DFT results

- orthorhombic RaAg2SnS4 (I222): PET-MAD-S 1.6 (machine-learned potential) (remark: without LO-TO splitting) highest Γ-point phonon frequency 322 cm^-1
- monoclinic PtNb2Te6 (C2/m): rVV10 (remark: without LO-TO splitting) highest Γ-point phonon frequency 225 cm^-1
- BaCaAu2 (Fm-3m): PET-MAD-S 1.6 (machine-learned potential) (remark: without LO-TO splitting) highest Γ-point phonon frequency 143 cm^-1
- rhombohedral Li4BaBi2 (R-3m): PET-OMat-S (machine-learned potential) (remark: without LO-TO splitting) highest Γ-point phonon frequency 339 cm^-1
- Sc8FeCu2 (C2/m): DFT-PBEsol (remark: without LO-TO splitting) highest Γ-point phonon frequency 272 cm^-1
- trigonal La6Co2Pd (P-31m): DFT-PBEsol (remark: without LO-TO splitting) highest Γ-point phonon frequency 152 cm^-1
- Ti3AuAl2 (P4/mmm): MACE-MPA-0 (machine-learned potential) (remark: without LO-TO splitting) highest Γ-point phonon frequency 304 cm^-1
- CrCu8 (I4/mmm): MACE-MPA-0 (machine-learned potential) (remark: without LO-TO splitting) highest Γ-point phonon frequency 213 cm^-1
- cubic LiCaCoH6 (F-43m): MACE-MPA-0+D3(BJ) (machine-learned potential) (remark: without LO-TO splitting) highest Γ-point phonon frequency 1871 cm^-1
- tetragonal Hf4NbC2N3 (I4mm): DFT-PBEsol (remark: without LO-TO splitting) highest Γ-point phonon frequency 652 cm^-1
- hexagonal Hf2Co3Ge (P63/mmc): MACE-MPA-0 (machine-learned potential) (remark: without LO-TO splitting) highest Γ-point phonon frequency 286 cm^-1
- orthorhombic Fe5Al6 (Immm): DFT-PBEsol (remark: without LO-TO splitting) highest Γ-point phonon frequency 431 cm^-1
- Co2PtPd (P4/mmm): DFT-PBEsol (remark: without LO-TO splitting) highest Γ-point phonon frequency 263 cm^-1
- rhombohedral Ta2NbWC4 (R3m): DFT-PBEsol (remark: without LO-TO splitting) highest Γ-point phonon frequency 690 cm^-1
- tetragonal Fe5Co4Ni (P4/m): EAM (force field) (remark: without LO-TO splitting) highest Γ-point phonon frequency 296 cm^-1
- orthorhombic K2PtSb2 (Cmcm): PET-MAD-S 1.6 (machine-learned potential) (remark: without LO-TO splitting) highest Γ-point phonon frequency 208 cm^-1
- rhombohedral V4Mo (R-3m): PET-MAD-S 1.6 (machine-learned potential) (remark: without LO-TO splitting) highest Γ-point phonon frequency 242 cm^-1
- tetragonal Nb2Mo3 (P4/mmm): PET-OMAD-S (machine-learned potential) (remark: without LO-TO splitting) highest Γ-point phonon frequency 247 cm^-1
- tetragonal Cs2GeCl5Br (I4mm): DFT-PBEsol (remark: without LO-TO splitting) highest Γ-point phonon frequency 296 cm^-1
- tetragonal Ti2Mo2Ru (I4/mmm): PET-MAD-S 1.6 (machine-learned potential) (remark: without LO-TO splitting) highest Γ-point phonon frequency 319 cm^-1
- rhombohedral Tl2MnGeCl6 (R-3): DFT-PBEsol (remark: not the ground state; without LO-TO splitting) highest Γ-point phonon frequency 268 cm^-1
- trigonal Ag4CuIn3 (P3m1): SevenNet-0 (machine-learned potential) (remark: without LO-TO splitting) highest Γ-point phonon frequency 179 cm^-1
- MgCu2SiS2Se2 (Fmm2): DFT-PBEsol (remark: without LO-TO splitting) highest Γ-point phonon frequency 462 cm^-1
- monoclinic TaV5C4 (C2/m): MACE-MPA-0 (machine-learned potential) (remark: without LO-TO splitting) highest Γ-point phonon frequency 723 cm^-1